[DFT-PBE] In₄AsSb₂P in Pm: density ρ = 5.218 g/cm3, mean nearest-neighbor separation = 2.683 Å, cell parameter a = 7.762 Å, length of lattice vector b = 4.505 Å, lattice parameter c = 7.791 Å, lattice angle β of the conventional cell = 109.1 °
[DFT-PBE] Ni₂Pt₄Ge₃ in Amm2: density ρ = 13.81 g/cm3, mean nearest-neighbor separation = 2.475 Å, cell parameter a = 3.366 Å, length of lattice vector b = 11.79 Å, lattice parameter c = 6.763 Å, Ni–neighbour distance averaged over the 11 closest atoms = 2.764 Å